## (2×2)-O/Ru(0001) (0.25 ML, hcp hollow), surface Ru atom (bonded to H and 9 Ru; 1.2 Å below the adsorbate-free surface's top heavy atom; one of 2 alike) beside intact adsorbed 3-hexyne, adsorbed at an areal density of 0.99/nm²
r2SCAN on r2SCAN+rVV10 geometries results
Bader charge of Ru (ground state): 0.05 e
Bader charge of Ru (with the core hole, counting its charge): -0.23 e